DFT results

At the PBE+D3(BJ) level, the (110) tetragonal AgGaS2 surface (t_film = 8.0 Å) (remark: doubtful: it includes the strain energy of another functional's geometry) shows a surface energy σ of 0.6 J m⁻².

According to PET-OMat-S (machine-learned potential), the (100) surface of Ag3Sb (Pmmn) (12.0 Å film) has a surface energy σ of 0.4 J m⁻².

According to PBE+D3(BJ), neutral oxygen in an interstitial position in 9R-ZnS (24-atom supercell, S-rich conditions) (remark: doubtful: it includes the strain energy of another functional's geometry) has a formation energy of 0.2 eV.

According to r2SCAN+D3(BJ), ordered In0.5Al0.5P (Cm) (remark: doubtful: it includes the strain energy of another functional's geometry) has a ΔE_f of -0.5 eV per atom.

At the vdW-DF2 level, neutral fluorine in an interstitial position in diamond cubic Sn (32-atom simulation cell, with respect to the elemental phases) (remark: doubtful) shows a formation energy of -2.8 eV.

According to GGA-PBEsol, In substituting for Zn in TiPdZn2 (P4/mmm) (12.5% In) has a DOS within ~0.4 eV of E_F of 0.727 states/eV per atom.

At the revPBE+D3(BJ) level, Si2CGe (R3m) (remark: doubtful: it includes the strain energy of another functional's geometry) shows a ΔE_f of 0.4 eV per atom.

At the r2SCAN+rVV10 level, AuCu3-type YIn3 (remark: doubtful) shows an average electron speed at the Fermi level of 6.801 10⁵ m/s.

At the revPBE+D3(BJ) level, a neutral germanium-on-silicon antisite in ordered MgGe0.5Si0.5N2 (Pc) (32-atom simulation cell, with respect to the elemental phases) (remark: doubtful: it includes the strain energy of another functional's geometry) shows a formation energy of 2.6 eV.

At the rSCAN level, Rh3Co2Ni (R32) shows a net magnetic moment μ of 1.2 μB per atom.

According to r²SCAN, the (010) surface of AlTaO4 (Pbcn) (11.3 Å film) has a conduction band minimum below the vacuum level of 3.5 eV.

According to GGA-PBEsol, a (010) film of NiTi (about 10 Å thick, with Pt for the outermost Ni) has a DOS within ~0.2 eV of E_F of 1.181 states/eV per atom.